First-principles data

[r²SCAN molecular dynamics] p(2×2)-reconstructed Ge(100) slab (initially adsorbate-free, tilted dimers) with HF added at an areal density of 4.7 nm⁻², recoil ejection of F from the surface, one trajectory with 5.554 eV imparted along the outward normal to the topmost atom, F, held to the surface by 1 F-Ge bond, 1.28 nm² surface cell at 0 K: elevation of F relative to its starting height at an elapsed time of 7.55 fs = 0.53 angstrom, elevation of F relative to its starting height at an elapsed time of 16.39 fs = 1.04 angstrom, elevation of F relative to its starting height at an elapsed time of 26.89 fs = 1.53 angstrom, elevation of F relative to its starting height at an elapsed time of 40.39 fs = 2.04 angstrom, elevation of F relative to its starting height at an elapsed time of 55.39 fs = 2.54 angstrom
[r²SCAN molecular dynamics] MgO(100) after 5.7 per nm² O-to-2 F replacements on the bare surface, recoil ejection of F from the surface, outward normal impulse on an outermost fluorine atom bound to the surface via 3 magnesium neighbors, recoil energy 10.26 eV, one trajectory in a 1.41 nm² simulation cell at 0 K (remark: the fragment may still share charge with the slab where its flight was stopped): elevation of F relative to its starting height at an elapsed time of 42.89 fs = 3.53 angstrom, elevation of F relative to its starting height at an elapsed time of 51.71 fs = 4.03 angstrom